formula, space group, system, method, remark, result
Pt3CuGe6, R-3m, +1% uniaxial strain along [0001], optB88-vdW, -, mean density of states in a window of roughly ±0.2 eV centred on E_F 0.346 states/eV per atom
Zn6Te5Se, C2/m, -, r²SCAN+SOC, -, mean density of states in a window of roughly ±0.4 eV centred on E_F 0.359 states/eV per atom
Co1 Ni5, P-62m, -, MS-B86bl, -, calculated E_gap 0.00 eV
Ir5 Ni1, Cmmm, +2% biaxial strain in the (001) plane, DFT-PBEsol, -, calculated E_gap 0.00 eV
VTi2Si3C6, P3m1, -1% uniaxial strain along [11-20], DFT-r2SCAN, -, mean ε_trans 0.236 %
La2 Li1 Pt1, Pmc2_1, -, DFT-r2SCAN, -, mean density of states in a window of roughly ±0.2 eV centred on E_F 0.904 states/eV per atom
Hf3 N8 Ta5, Amm2, -, DFT-PBEsol, -, min. optical phonon freq. at Γ (imag. as negative) 113.3 cm^-1
C14H18Ag2Cl4N2, C2/m, -, r²SCAN+D3(BJ), -, average volume per atom 11.1 Å³/atom
B4 Mn2 W1, Immm, "+4.5% biaxial strain in the (010) plane, other dimensions held", DFT-PBEsol, -, mean distance to the closest neighbouring atom 2.020 angstrom; shortest W nearest-neighbour distance 2.391 angstrom; largest W–ligand distance in the first coordination shell 2.487 angstrom
Mg1 O3 Zr1, P4mm, -, DFT-PBEsol, -, conduction-band effective mass 0.43 m₀
HfPb, Cmcm, -, DFT-PBEsol, -, mass density 14.00 g/cm3; mean distance to the closest neighbouring atom 2.986 angstrom; cell parameter a 4.177 angstrom; b 5.132 angstrom; length of lattice vector c 8.537 angstrom; Pb-site bond length averaged over the 9 nearest neighbours 3.167 angstrom
Te3 Y8, R-3m, -, DFT-r2SCAN, -, average volume per atom 32.5 Å³/atom
TiCo, Pm-3m, -1% biaxial strain in the (110) plane, DFT-r2SCAN, -, mean density of states in a window of roughly ±0.2 eV centred on E_F 0.587 states/eV per atom; average Fermi velocity 4.322 10⁵ m/s; spin polarization ratio near the Fermi energy 68.13 %; maximum site-projected spin moment 1.389 μ_B
Fe1 W3, Fm-3m, -, DFT-PBEsol, -, min. optical phonon freq. at Γ (imag. as negative) 154.4 cm^-1
B1 Fe2 Ni1, I-4, "+4.5% uniaxial strain along [100], other dimensions held", DFT-HSE06, -, net magnetic moment μ 1.60 μB/atom
Bi1 Ge1 Te2 Zr2, P-4m2, -, HSE06+D3(BJ), -, calculated E_gap 0.00 eV
Mn2 Mo1 N1, P-6m2, -, PBEsol+DMFT, -, largest lasting magnetic moment of any d shell in the paramagnetic regime 0.560 μ_B; largest equal-time local magnetic moment of any d shell 2.075 μ_B; quasi-particle mass in units of the bare band mass 1.622
Li1 S8, Cm, -, DFT-PBEsol, -, average volume per atom 20.7 Å³/atom
Ag1 Al6 Co1 Cu2, P3m1, -, DFT-r2SCAN, -, mean density of states in a window of roughly ±0.2 eV centred on E_F 0.185 states/eV per atom
B4 Zr5, R-3m, on the lattice of Zr5C4, DFT-r2SCAN, -, mean density of states in a window of roughly ±0.2 eV centred on E_F 0.589 states/eV per atom
CaRuC, P4/nmm, at 6 GPa, DFT-r2SCAN, -, volume change -9.722 %
Cs1 F4 P1, C2, -, DFT-r2SCAN, doubtful, m_h* (harmonic average over directions) 5.435 m₀
Ruddlesden-Popper Sr2TiO4, -, +1.5% biaxial strain in the (001) plane, GW (G0W0@PBE), -, calculated lowest direct band-gap energy E_dir 3.925 eV
Sb2 Sn1 Sr1 Zn1, Cmc2_1, -, DFT (LDA), -, calculated E_gap 0.00 eV
Al6 Ir1 Ni3 Pt2, Amm2, -, PET-OMat-S (machine-learned potential), -, min. optical phonon freq. at Γ (imag. as negative) 47.70 cm^-1
Cu3 Mo3 Pt2, R32, -, r²SCAN+rVV10, -, mean density of states in a window of roughly ±0.2 eV centred on E_F 0.527 states/eV per atom
Al3 Ga1 O4, C2, -2% biaxial strain in the (001) plane, vdW-DF3-opt2, doubtful, conduction-band effective mass 0.91 m₀
Ge1 Ni3 Si2 Ti3, Imm2, on the lattice of Ti3Pt3GeSi2, DFT-PBEsol, -, calculated E_gap 0.57 eV
La1 Na2 Te4 Y1, P2/m, -, DFT-PBEsol, -, compression modulus 30 GPa
Al2 C1 Sc4 Si1 Zr2, I4/mmm, -, DFT-r2SCAN, -, cell parameter a 6.636 angstrom; length of lattice vector c 9.536 angstrom; mass density 3.609 g/cm3; mean distance to the closest neighbouring atom 2.468 angstrom; shortest Sc nearest-neighbour distance 2.211 angstrom; largest Sc–ligand distance in the first coordination shell 2.482 angstrom
Ge1 Ru2 Si1, P3m1, -, DFT-PBEsol, -, ΔH_f -0.48 eV atom⁻¹
Al1 Ba2 Nb1 O6, Fm-3m, +2% biaxial strain in the (111) plane, DFT-r2SCAN, doubtful: the result may have an error that comes from the set-up or the analysis, m_h* (harmonic average over directions) 1.298 m₀